{"formula": "reaction of the SiCN model cluster Si(CH3)(NH2)2-NHSiH3 with two molecules of HF in water that breaks the Si–N bond", "case": "3 further explicit waters, etchant at 1 mol/L, its parts already together, associative path", "xc": "ωB97M-V/C-PCM//B3LYP-D4", "remark": "this method missed its lab check", "G(INT4, adduct) − G(separated reactants) at 25 °C [kJ mol⁻¹]": -47.0, "TS5 Gibbs free energy w.r.t. reactants at infinite separation (H transfer, 25 °C) [kJ mol⁻¹]": -39.6, "ΔG of the fifth intermediate (adduct) vs. separated reactants at 25 °C [kJ mol⁻¹]": -34.5, "Gibbs free energy of TS6 (Si-N bond cleavage) relative to the separated reactants at 25 °C [kJ mol⁻¹]": -35.7, "ΔG(separated reactants → product complex) at 25 °C [kJ mol⁻¹]": -99.6}
{"formula": "aqueous Ge–N bond cleavage by H2O in GeF3-NHGe(OH)3 (oxidized Ge nitride surface cluster)", "case": "3 further explicit waters, in pure water, associative path", "xc": "PBE0-D3(BJ)/SMD//B3LYP-D4", "remark": "this method missed its lab check", "G(INT4, adduct) − G(separated reactants) at 25 °C [kJ mol⁻¹]": -53.9, "relative free energy ΔG of the Ge–N bond-breaking transition state TS5 at 25 °C (separated reactants taken as zero) [kJ mol⁻¹]": -13.8, "ΔG(separated reactants → product complex) at 25 °C [kJ mol⁻¹]": -72.8}
{"formula": "aqueous cleavage of the Si-N bond of the silicon-rich nitride cluster model Si(SiH3)2(NH2)-NHSiH3 by HF2⁻", "case": "3 further explicit waters, etchant at 1 mol/L, associative path", "xc": "ωB97M-V/C-PCM//B3LYP-D4", "remark": "this method missed its lab check", "G(INT4, adduct) − G(separated reactants) at 25 °C [kJ mol⁻¹]": 30.2, "relative free energy ΔG of the Si–N bond-breaking transition state TS5 at 25 °C (separated reactants taken as zero) [kJ mol⁻¹]": 30.0, "ΔG(separated reactants → product complex) at 25 °C [kJ mol⁻¹]": -27.6}